First-principles data

## tetragonal ZrO$_2$ in P42/nmc with Ge at 6.25% of the cation sites and uncompensated O vacancies at 1.56% of the O sites, stress-free, one quasi-random Zr30Ge2O63 cell
r2SCAN+rVV10 results
remark: this method missed its lab check
one third of the trace of the static dielectric tensor at fixed strain: 39.4
lowest principal clamped static permittivity ε^S: 20.0
intermediate principal static dielectric constant (strain-clamped): 48.7
ε$_{max}$^S (static, largest principal value): 49.4

## anatase cell of 8 TiO$_2$ units in which gallium replaces 2 of the titanium atoms and 1 oxygen atom is missing, lowest arrangement found, stress-free, space group C2/m, the ideal anatase cell's axes a ≤ b, single domain at 0 K and fixed strain
r2SCAN+rVV10 with PBEsol's Born charges and ε∞ results
remark: this method missed its lab check; the anatase cell is probably only metastable
average static dielectric constant: 21.0
zero-frequency relative permittivity along a: 20.8
static ε$_r$ along b: 24.3
total (ionic + electronic) dielectric constant in the c direction: 18.1

## Al-doped rutile TiO$_2$ with 2 Al replacing Ti and 1 O vacancy per 16 formula units, lowest arrangement found, (110) film at -1% biaxial strain, space group Fmm2, the ideal rutile cell's axes a ≤ b, single domain at 0 K and fixed strain
DFT (LDA) results
remark: the same calculation in r2SCAN+rVV10 missed its lab check; the rutile cell can't hold a distortion that may lower it; functionals disagree on how polar it is; for one orientation of the dopants; the cell is polar, so this may be a frozen ferroelectric's response; undoped rutile TiO2 comes out much too soft
average static dielectric constant: 127
total (electronic + ionic) out-of-plane dielectric constant: 132
zero-frequency relative permittivity along a: 87.3
static ε$_r$ along b: 87.3
total (ionic + electronic) dielectric constant in the c direction: 208

## polar orthorhombic (Pca21) Hf0.5Zr0.5O2 with Ti on 9.38% of the cation sites, stress-free, one quasi-random Zr15Hf14Ti3O64 cell
DFT-HSE06 results
one third of the trace of the static dielectric tensor at fixed strain: 26.1
static dielectric constant along the long a axis at fixed strain: 21.3
ε$_b$ at fixed strain (static): 28.3
low-frequency dielectric constant along [001], the polar axis, at constant strain: 28.7

## vacancy-compensated Er-doped HfO$_2$ (monoclinic, P21/c) with 12.5% Er on cation sites and 3.12% vacancies on O sites, stress-free, one quasi-random Hf28Er4O62 cell
DFT-r2SCAN results
one third of the trace of the static dielectric tensor at fixed strain: 17.4
lowest principal clamped static permittivity ε^S: 15.1
intermediate principal static dielectric constant (strain-clamped): 17.8
ε$_{max}$^S (static, largest principal value): 19.3

## SrZrO$_3$ with the perovskite structure, (110) film at +2% biaxial strain, space group Pnma, pseudocubic axes a ≤ b, single domain at 0 K and fixed strain
DFT (LDA) results
remark: not checked against measurements
average static dielectric constant: 39.3
total (electronic + ionic) out-of-plane dielectric constant: 33.0
zero-frequency relative permittivity along a: 33.6
static ε$_r$ along b: 33.6
total (ionic + electronic) dielectric constant in the c direction: 50.9

## perovskite NaTaO3, (001) film at +1% biaxial strain, space group P21/m, pseudocubic axes a ≤ b, single domain at 0 K and fixed strain
DFT-PBEsol results
remark: the same calculation in r2SCAN+rVV10 missed its lab check; a very soft mode makes the permittivity uncertain normal to the film; the soft mode is very sensitive to the pseudopotentials
average static dielectric constant: 720
total (electronic + ionic) out-of-plane dielectric constant: 144
zero-frequency relative permittivity along a: 510
static ε$_r$ along b: 1500
total (ionic + electronic) dielectric constant in the c direction: 145

## monoclinic (P21/c) HfO2, clamped to the polar phase's (001) plane at 0% biaxial strain, in its own lowest orientation
r2SCAN+rVV10 results
remark: not checked against measurements
one third of the trace of the static dielectric tensor at fixed strain: 17.3
clamped static out-of-plane κ for the long axis along the film normal and the 2-fold axis in the film plane: 14.5
tr(ε$_∞$)/3: 4.61
lowest principal clamped static permittivity ε^S: 14.2
intermediate principal static dielectric constant (strain-clamped): 18.5
ε$_{max}$^S (static, largest principal value): 19.3

## polar orthorhombic (Pca21) HfO2 with Gd on 6.25% of the cation sites, Ti on 3.12% of the cation sites and compensating vacancies on 1.56% of the O sites, stress-free, one quasi-random Hf29Gd2TiO63 cell
DFT-r2SCAN results
one third of the trace of the static dielectric tensor at fixed strain: 23.4
static dielectric constant along the long a axis at fixed strain: 19.8
ε$_b$ at fixed strain (static): 24.5
low-frequency dielectric constant along [001], the polar axis, at constant strain: 26.0

## yttrium- and gallium-doped Pca2_1 ZrO$_2$ with the two dopants on 3.12% and 3.12% of the cation sites respectively and 1.56% of the O sites vacant for charge compensation, stress-free, one quasi-random Zr30YGaO63 cell
DFT-HSE06 results
one third of the trace of the static dielectric tensor at fixed strain: 25.6
static dielectric constant along the long a axis at fixed strain: 21.1
ε$_b$ at fixed strain (static): 26.5
low-frequency dielectric constant along [001], the polar axis, at constant strain: 29.2

## polar orthorhombic (Pca21) Hf0.25Zr0.75O2 with uncompensated vacancies on 6.25% of the O sites, stress-free, one quasi-random Zr24Hf8O60 cell
DFT-PBEsol results
remark: not checked against measurements
one third of the trace of the static dielectric tensor at fixed strain: 25.8
tr(ε$_∞$)/3: 6.73
static dielectric constant along the long a axis at fixed strain: 22.6
ε$_b$ at fixed strain (static): 27.6
low-frequency dielectric constant along [001], the polar axis, at constant strain: 27.2

## m-phase ZrO$_2$ (P21/c), uncompensated V_O site fraction 1.56%, stress-free, Zr32O63 cell
r2SCAN+rVV10 results
remark: not checked against measurements
one third of the trace of the static dielectric tensor at fixed strain: 19.9
tr(ε$_∞$)/3: 5.09
lowest principal clamped static permittivity ε^S: 16.0
intermediate principal static dielectric constant (strain-clamped): 20.9
ε$_{max}$^S (static, largest principal value): 22.7

## perovskite SrHfO$_3$ with 1 Sc substituting for Hf and 1 H interstitial per 8 formula units, lowest arrangement found, stress-free, space group P1, pseudocubic axes a ≤ b ≤ c, single domain at 0 K and fixed strain
DFT-PBEsol results
remark: the same calculation in r2SCAN+rVV10 missed its lab check
average static dielectric constant: 28.4
zero-frequency relative permittivity along a: 26.2
static ε$_r$ along b: 27.9
total (ionic + electronic) dielectric constant in the c direction: 31.2

## polar Pca2₁ HfO$_2$ with cation-site Ta and anion-site N fractions of 6.25% and 3.12% respectively, stress-free, one quasi-random Hf30Ta2O62N2 cell
DFT-PBEsol results
one third of the trace of the static dielectric tensor at fixed strain: 23.2
static dielectric constant along the long a axis at fixed strain: 20.5
ε$_b$ at fixed strain (static): 25.5
low-frequency dielectric constant along [001], the polar axis, at constant strain: 23.7

## vacancy-compensated Ba-doped ZrO$_2$ (monoclinic, P21/c) with 3.12% Ba on cation sites and 1.56% vacancies on O sites, clamped to the polar phase's (001) plane at +3% biaxial strain, in its own lowest orientation, one quasi-random Zr31BaO63 cell
DFT (LDA) results
remark: not checked against measurements
one third of the trace of the static dielectric tensor at fixed strain: 20.1
static out-of-plane κ at fixed strain, long and twofold axes in the film plane: 21.9
tr(ε$_∞$)/3: 5.24
lowest principal clamped static permittivity ε^S: 17.2
intermediate principal static dielectric constant (strain-clamped): 21.1
ε$_{max}$^S (static, largest principal value): 22.0

## rock-salt MgO with 1 Be for Mg in 16 formula units, (111) film at -2% biaxial strain, space group Cm, pseudocubic axes a ≤ b ≤ c, single domain at 0 K and fixed strain
DFT (LDA) results
remark: the same calculation in r2SCAN+rVV10 missed its lab check; r2SCAN+rVV10 misses the rise in permittivity seen in real (Be,Mg)O films
average static dielectric constant: 9.54
total (electronic + ionic) out-of-plane dielectric constant: 10.3
zero-frequency relative permittivity along a: 9.48
static ε$_r$ along b: 9.48
total (ionic + electronic) dielectric constant in the c direction: 9.65

## La+Nb co-substituted HfO$_2$ with the tetragonal P42/nmc structure (cation-site fractions: 6.25% La, 6.25% Nb), clamped to the polar phase's (001) plane at -2% biaxial strain, in its own lowest orientation, one quasi-random Hf28La2Nb2O64 cell
DFT-PBEsol results
remark: the same calculation in r2SCAN+rVV10 missed its lab check; the tetragonal cell is distorted, and is tetragonal only on average
one third of the trace of the static dielectric tensor at fixed strain: 31.4
static dielectric constant ε$_{33}$ along the film normal (fixed strain, 4-fold axis along the normal): 20.2
lowest principal clamped static permittivity ε^S: 20.0
intermediate principal static dielectric constant (strain-clamped): 34.1
ε$_{max}$^S (static, largest principal value): 40.1

## Ba-substituted polar orthorhombic Hf$_{0.5}$Zr$_{0.5}$O$_2$ with Ba on 3.12% of cation sites and 1.56% of the O sites vacant to compensate it, (001) film at -2% biaxial strain, one quasi-random Zr16Hf15BaO63 cell
DFT-PBEsol results
remark: not checked against measurements
one third of the trace of the static dielectric tensor at fixed strain: 23.0
static dielectric constant normal to the film at fixed strain: 25.1
tr(ε$_∞$)/3: 5.33
static dielectric constant along the long a axis at fixed strain: 20.2
ε$_b$ at fixed strain (static): 23.7
low-frequency dielectric constant along [001], the polar axis, at constant strain: 25.1

## tetragonal (P42/nmc) ZrO2 with Gd on 12.5% of the cation sites and compensating vacancies on 3.12% of the O sites, stress-free, one quasi-random Zr28Gd4O62 cell
DFT-HSE06 results
remark: the same calculation in r2SCAN+rVV10 missed its lab check; the tetragonal cell is distorted, and is tetragonal only on average; the cell is held, and may deform if free
one third of the trace of the static dielectric tensor at fixed strain: 35.1
lowest principal clamped static permittivity ε^S: 30.5
intermediate principal static dielectric constant (strain-clamped): 33.5
ε$_{max}$^S (static, largest principal value): 41.4

## a (110) superlattice of rock-salt MgO and BeO, 1 and 1 cation planes in turn, stress-free, space group P21, pseudocubic axes a ≤ b, single domain at 0 K and fixed strain
DFT-PBEsol results
remark: not checked against measurements; the rock-salt cell is probably only metastable; r2SCAN+rVV10 misses the rise in permittivity seen in real (Be,Mg)O films
average static dielectric constant: 7.96
out-of-plane static dielectric constant: 8.09
zero-frequency relative permittivity along a: 8.52
static ε$_r$ along b: 7.68
total (ionic + electronic) dielectric constant in the c direction: 7.67

## aluminum and tantalum co-doped ZrO$_2$, monoclinic P21/c polymorph, 6.25% and 6.25% of cation sites respectively, stress-free, one quasi-random Zr28Al2Ta2O64 cell
r2SCAN+rVV10 results
one third of the trace of the static dielectric tensor at fixed strain: 19.9
lowest principal clamped static permittivity ε^S: 16.5
intermediate principal static dielectric constant (strain-clamped): 20.8
ε$_{max}$^S (static, largest principal value): 22.5

## Si+Sn co-substituted HfO$_2$ with the tetragonal P42/nmc structure (cation-site fractions: 3.12% Si, 3.12% Sn), stress-free, one quasi-random Hf30SiSnO64 cell
DFT (LDA) results
remark: the same calculation in r2SCAN+rVV10 missed its lab check; the tetragonal cell is distorted, and is tetragonal only on average
one third of the trace of the static dielectric tensor at fixed strain: 29.4
lowest principal clamped static permittivity ε^S: 19.4
intermediate principal static dielectric constant (strain-clamped): 31.5
ε$_{max}$^S (static, largest principal value): 37.4

## monoclinic (P21/c) HfO2 with Yb on 6.25% of the cation sites and compensating vacancies on 1.56% of the O sites, stress-free, one quasi-random Hf30Yb2O63 cell
DFT-HSE06 results
one third of the trace of the static dielectric tensor at fixed strain: 16.7
lowest principal clamped static permittivity ε^S: 14.3
intermediate principal static dielectric constant (strain-clamped): 17.3
ε$_{max}$^S (static, largest principal value): 18.6

## vacancy-compensated Ca-doped HfO$_2$ (monoclinic, P21/c) with 9.38% Ca on cation sites and 4.69% vacancies on O sites, stress-free, one quasi-random Hf29Ca3O61 cell
DFT-r2SCAN results
one third of the trace of the static dielectric tensor at fixed strain: 16.9
lowest principal clamped static permittivity ε^S: 15.0
intermediate principal static dielectric constant (strain-clamped): 17.5
ε$_{max}$^S (static, largest principal value): 18.4

## perovskite SrHfO3, (001) film at +3% biaxial strain, space group Pnma, pseudocubic axes a ≤ b, single domain at 0 K and fixed strain
DFT-PBEsol results
remark: not checked against measurements
average static dielectric constant: 50.4
total (electronic + ionic) out-of-plane dielectric constant: 27.8
zero-frequency relative permittivity along a: 61.7
static ε$_r$ along b: 61.7
total (ionic + electronic) dielectric constant in the c direction: 27.8

## perovskite LaScO3, (110) film at -2% biaxial strain, space group Pnma, pseudocubic axes a ≤ b, single domain at 0 K and fixed strain
DFT-PBEsol results
remark: not checked against measurements
average static dielectric constant: 29.0
total (electronic + ionic) out-of-plane dielectric constant: 28.6
zero-frequency relative permittivity along a: 29.6
static ε$_r$ along b: 29.6
total (ionic + electronic) dielectric constant in the c direction: 27.8

## baddeleyite-type (P21/c) ZrO$_2$ with Y substituting 6.25% of the cations, dopant-compensating vacancies on 1.56% of the O sites and additional uncompensated vacancies on 1.56% of the O sites, stress-free, one quasi-random Zr30Y2O62 cell
DFT (LDA) results
remark: not checked against measurements
one third of the trace of the static dielectric tensor at fixed strain: 19.3
tr(ε$_∞$)/3: 5.45
lowest principal clamped static permittivity ε^S: 16.3
intermediate principal static dielectric constant (strain-clamped): 19.8
ε$_{max}$^S (static, largest principal value): 21.8

## ZrO$_2$ in the monoclinic P21/c phase, clamped to the polar phase's (101) plane at +1% biaxial strain, in its own lowest orientation
DFT-PBEsol results
remark: not checked against measurements
one third of the trace of the static dielectric tensor at fixed strain: 24.0
static permittivity normal to the film (at fixed strain, with its long axis in the film's plane and its twofold axis at about 45° to the film's normal): 24.6
tr(ε$_∞$)/3: 5.50
lowest principal clamped static permittivity ε^S: 19.9
intermediate principal static dielectric constant (strain-clamped): 24.5
ε$_{max}$^S (static, largest principal value): 27.4

## polar orthorhombic (Pca21) ZrO2 with Al on 6.25% of the cation sites, Gd on 6.25% of the cation sites and compensating vacancies on 3.12% of the O sites, stress-free, one quasi-random Zr28Al2Gd2O62 cell
DFT (LDA) results
remark: a more distorted form of the stress-free polar phase is lower
one third of the trace of the static dielectric tensor at fixed strain: 25.2
static dielectric constant along the long a axis at fixed strain: 20.0
ε$_b$ at fixed strain (static): 26.9
low-frequency dielectric constant along [001], the polar axis, at constant strain: 28.7

## vacancy-compensated La-doped Hf$_{0.5}$Zr$_{0.5}$O$_2$ (monoclinic, P21/c) with 12.5% La on cation sites and 3.12% vacancies on O sites, clamped to the polar phase's (001) plane at 0% biaxial strain, in its own lowest orientation, one quasi-random Hf14Zr14La4O62 cell
DFT (LDA) results
remark: not checked against measurements
one third of the trace of the static dielectric tensor at fixed strain: 19.2
clamped static out-of-plane κ for the long axis along the film normal and the 2-fold axis in the film plane: 16.8
tr(ε$_∞$)/3: 5.07
lowest principal clamped static permittivity ε^S: 16.7
intermediate principal static dielectric constant (strain-clamped): 19.9
ε$_{max}$^S (static, largest principal value): 20.9

## Ruddlesden-Popper Sr$_3$Ti$_2$O$_7$ with 1 Sr replaced by Ba per 2 formula units, stress-free, space group Cmmm, the ideal Ruddlesden-Popper cell's axes a ≤ b, single domain at 0 K and fixed strain
r2SCAN+rVV10 with PBEsol's Born charges and ε∞ results
remark: this method missed its lab check
average static dielectric constant: 135
zero-frequency relative permittivity along a: 188
static ε$_r$ along b: 188
total (ionic + electronic) dielectric constant in the c direction: 28.9

## (La, Na) co-doped Ruddlesden-Popper Sr$_2$TiO$_4$ (1 La and 1 Na on Sr sites per 4 formula units), lowest arrangement found, stress-free, space group Cm, the ideal Ruddlesden-Popper cell's axes a ≤ b, single domain at 0 K and fixed strain
DFT-PBEsol results
remark: the same calculation in r2SCAN+rVV10 missed its lab check; the cell is polar, so this may be a frozen ferroelectric's response
average static dielectric constant: 51.3
zero-frequency relative permittivity along a: 70.0
static ε$_r$ along b: 64.1
total (ionic + electronic) dielectric constant in the c direction: 19.7